DFT results

crystal & space group & method & rms displacement along one axis at 298 K (Sc) [Å] & rms displacement along one axis at 298 K (As) [Å] & rms displacement along one axis at 298 K (Te) [Å] \\
\hline
Sc4AsTe3 & Cmmm & r2SCAN meta-GGA & 0.102 & 0.089 & 0.090 \\